DFT results

C₁₈H₁₉NO₂ (#2) by r2SCAN+rVV10 → V/N 9 Å³/atom
La₆Ir₃Pd (#11) by r²SCAN → occupation n_4d per Pd atom 9.3, occupied Pd 4d band centre relative to EF -3.08 eV
C5H9Al3FN2O12P3 (P-1) by r2SCAN+rVV10 → average Bader charge of F -0.91 e
ordered Sr₂Cd₀.₅Zn₀.₅ (#123) by r²SCAN → unscreened free-carrier plasma energy ħω_p 3.73 eV, minimum unscreened plasma energy over polarizations 3.62 eV, lowest-energy plasmon 8.46 eV, plasmonic figure of merit −ε′/ε″ at 633 nm 1.5, percentage of solar radiation absorbed by an opaque slab 33 %, T_lum (film thickness 10 nm) 60 %
YPt₆Sn (#123) by r²SCAN → partial DOS of Y 4d states at EF per eV and Y atom 0.12, partial DOS of Pt 5d states at EF per eV and Pt atom 0.56, partial DOS of Sn 5s states at EF per eV and Sn atom 0.052, partial DOS of Sn 5p states at EF per eV and Sn atom 0.17
Y3Se2 (R-3m) by r2SCAN+rVV10 → C11 123 GPa, C12 29.2 GPa, C13 50.0 GPa, C33 119 GPa, C44 42.0 GPa, C14 -21.2 GPa
AgAu₅Ge (#123) by r²SCAN → D(EF) with spin-orbit interaction 0.29 per eV per atom
Mg₂Pt₃In (#164) by r²SCAN → real part of the dielectric function at 633 nm -8.3, imaginary part of the dielectric function at 633 nm 11
Sc5Ga4Al (P4/mmm) by r²SCAN → partial DOS of Sc 3d states at EF per eV and Sc atom 0.56, partial DOS of Ga 4s states at EF per eV and Ga atom 0.043, partial DOS of Ga 4p states at EF per eV and Ga atom 0.13, partial DOS of Al 3p states at EF per eV and Al atom 0.11
YbAl₂Ge₂ (#164) by r²SCAN → shear elastic modulus 44.3 GPa, modulus of elasticity 109 GPa, Poisson's coefficient ν 0.23, volumetric mass density 5.94 g/cm^3, K 67.3 GPa, universal elastic anisotropy index 0.25
Y₂NiF₈ (#12) by r2SCAN+U → largest on-site spin moment (sphere-integrated) 1.74 μB
CaIr₂Al₂ (#127) by r²SCAN → minimum Ir–Al interatomic distance 2.62 Å, nearest-neighbour Ca–Ca distance 2.87 Å
Cs3Cu2Cl7 (Ccce) by r2SCAN+rVV10 → hole effective mass along [100] 0.96 m_0, effective mass of holes in the c direction 0.96 m_0
FrTlCl2 (R-3m) by r2SCAN+rVV10 → mean Bader basin volume V_Bader of Fr 43.7 Å³, mean Bader basin volume V_Bader of Tl 33.6 Å³, mean Bader basin volume V_Bader of Cl 35.7 Å³
YZn₃Ga₂ (#71) by r²SCAN → V/N 18 Å³/atom
Tl₃UBr₆ (#14) by r2SCAN+U → average Bader charge of Tl 0.72 e, average Bader charge of U 2.02 e, average Bader charge of Br -0.69 e